## Ga3AlN2As2 (space group Cm, no. 8), neutral As_Ga (site 2 of 3), pure-element reservoirs, 32-atom supercell
MACE-MPA-0 (machine-learned potential) results
ΔEf: 1.37 eV

## Pt2Pd3 (space group I4/mmm, no. 139), Au_Pd (next to 8 Pd and 4 Pt), 1-in-15 replacement
r2SCAN results
cell parameter a: 2.776 angstrom
c-axis length: 19.62 angstrom
average distance from the impurity site to the 12 nearest atoms: 2.794 angstrom
atomic volume change ΔΩ/Ω0: 0.681 %

## VAu3 (space group Pmmn, no. 59), W_V, 1-in-8 replacement
PET-OMat-S (machine-learned potential) results
energy of substitution: 1.81 eV

## FeSi-type PdAl, Mn_Pd, 1-in-32 replacement
TM results
density of states N(E) averaged over approximately EF ± 0.4 eV: 0.248 states/eV per atom
spin polarization P close to the Fermi level: -11.81 %
total magnetization of the cell: 3.957 μ_B
highest spin moment of any atom: 3.537 μ_B

## Li2SnS2Se (space group Cmc21, no. 36)
LAK results
direction-averaged hole mass mh (harmonic mean): 0.827 m0

## LaBiO2Te (space group Fmm2, no. 42)
RS-DDH results
calculated bandgap energy: 1.40 eV

## Sc2AlN3 (space group P21/m), (100) surface, 10.6 Å film
r2SCAN results
surface energy per unit area: 3.77 J/m2

## Sr2Ti3O8 (space group C2/m, no. 12), In_Ti (site 2 of 2), 1-in-6 replacement
r²SCAN+D3(BJ)-ATM results
remark: doubtful: it includes the strain energy of another functional's geometry
energy of substitution: 7.12 eV

## CaAg2Ge2 (space group Fmmm, no. 69)
MS-PBEl results
density of states N(E) averaged over approximately EF ± 0.4 eV: 0.319 states/eV per atom

## CaMnGe2O7 (space group C2, no. 5), Pb_Ge, 1-in-6 replacement
mTASK results
total magnetization of the cell: 9 μ_B
highest spin moment of any atom: 3.176 μ_B

## Li2CdSiSe4 (space group I-42m, no. 121)
LDA results
G_VRH: 15.63 GPa
polycrystalline Young's modulus (Hill): 41.82 GPa
C11: 63.96 GPa
C12: 43.75 GPa
C13: 33.22 GPa
C33: 48.15 GPa

## Zr2GaC (space group R-3m, no. 166)
PET-MAD-S 1.6 (machine-learned potential) results
C44: 68.14 GPa
νH: 0.234

## Ta5Ru6Ni(001) (space group Immm, no. 71), film thickness 6.4 Å
r2SCAN results
surface energy per unit area: 2.81 J/m2

## Pb3Sn2HgTe6 (space group Pm, no. 6), Bi_Pb (site 2 of 3), 1-in-6 replacement
LDA results
remark: doubtful: it includes the strain energy of another functional's geometry
energy of substitution: 0.17 eV

## Ca8Pd5AuZn2 (space group Fmm2)
MACE-MPA-0 (machine-learned potential) results
transverse acoustic velocity vT in polycrystalline form: 2.039 km/s
θD from elastic constants: 232.0 K

## AuInSSe (space group Cm)
r2SCAN results
remark: doubtful: this method may have relaxed the cell to another structure than the given one
density of states N(E) averaged over approximately EF ± 0.4 eV: 0.205 states/eV per atom

## GdPdSb2(100) (space group P4/nmm, no. 129), film thickness 8.8 Å
PBEsol results
work function: 3.97 eV

## NiZnAs (space group F-43m, no. 216)
r2SCAN results
cell parameter a: 5.613 angstrom

## Ca2BiS (space group R-3m, no. 166)
r2SCAN results
calculated bandgap energy: 0.00 eV

## CsHPtF6 (space group C2, no. 5), Fe_Pt, 1-in-4 replacement
PBEsol results
energy of substitution: -3.03 eV

## Ag2Cr2SiS6(010) (space group C2/m, no. 12), film thickness 15.4 Å
r²SCAN+rVV10 results
remark: not the ground state
magnetization M: 0.55 Bohr magnetons per atom

## TiNi4P2(001) (space group P42/mnm, no. 136), film thickness 8.8 Å
r2SCAN results
work function: 4.70 eV

## Hf5In(110) (space group P4/mmm, no. 123), film thickness 8.8 Å
HSE06 results
remark: doubtful: it includes the strain energy of another functional's geometry
surface energy per unit area: 1.66 J/m2

## Nb2Sn(001) (space group I4/mmm, no. 139), film thickness 4.5 Å
HSE06 results
work function: 3.38 eV

## CoPtNi3 (space group R3m)
HSEsol results
calculated bandgap energy: 0.00 eV

## Sr2Zn2Sb2O (space group P63/mmc, no. 194), Al_Zn, 1-in-12 replacement
HSE06 results
calculated HOMO-LUMO gap: 0.000 eV

## Sr2Au3CuGa4 (space group C222, no. 21), neutral N_i, pure-element reservoirs, 30-atom supercell
vdW-DF2 results
remark: doubtful: it includes the strain energy of another functional's geometry
ΔEf: 0.83 eV

## Rb4Hg2O (space group C2/m), (010) surface, 10.6 Å film
HSE06 results
calculated bandgap energy: 0.00 eV

## LaAl3O6(001) (space group C2/c, no. 15), film thickness 10.9 Å
PBEsol+D3(BJ) results
E_vac − E_VBM: 5.87 eV

## Mg2Ta2O7(010) (space group P-1, no. 2), film thickness 10.3 Å
r2SCAN results
surface energy per unit area: 1.00 J/m2

## Pd2Al(001) (space group Pnma, no. 62), film thickness 11.7 Å
r2SCAN results
surface energy per unit area: 1.79 J/m2

## Ni2Cu13(010) (space group P-1, no. 2), film thickness 10.7 Å
HSE06 results
density of states N(E) averaged over approximately EF ± 0.2 eV: 0.267 states/eV per atom